Calculated properties

MgZnSeTe (space group Pmm2)
functional: DFT-PBEsol
G<sub>Hill</sub>: 17.81 GPa
Young's modulus (Voigt–Reuss–Hill average): 47.57 GPa
Poisson's ratio ν<sub>H</sub> in the Hill approximation: 0.336
longitudinal wave velocity of the polycrystalline aggregate: 3.998 km/s
transverse wave speed c<sub>T</sub> in a polycrystalline solid: 1.988 km/s

Ca<sub>2</sub>YTe<sub>3</sub> (space group P-3m1)
functional: r2SCAN+D3(BJ)-ATM
ΔE<sub>f</sub>: -1.8 eV/atom

ScTaPt<sub>4</sub>Ga<sub>2</sub> (space group P-6m2)
functional: DFT-PBEsol
mean density of states in a window of roughly ±0.2 eV centred on E<sub>F</sub>: 0.443 states/eV per atom

C8H8Br4 (space group P21/c), at 0.5 GPa
functional: rVV10
remark: doubtful
CBM effective mass: 2.25 mₑ

Ba<sub>3</sub>PbO<sub>4</sub> (space group Cmmm)
functional: DFT (LDA)
ΔE<sub>f</sub>: -2.4 eV/atom

NbSi7C8 (space group P3m1)
functional: PBEsol+DMFT
calculated E<sub>g</sub>: 0.0 eV

GaAs (gallium arsenide) (space group P6<sub>3</sub>/mmc)
functional: BLYP
bulk modulus B<sub>0</sub>: 50 GPa
experimental value: GaAs (F-43m): bulk modulus 75.4 GPa (single crystal, 298 K, from single-crystal elastic constants)

B7As3Sb4 (space group R3), -3.6% biaxial strain in the (0001) plane
functional: DFT-PBEsol
CBM effective mass: 0.33 mₑ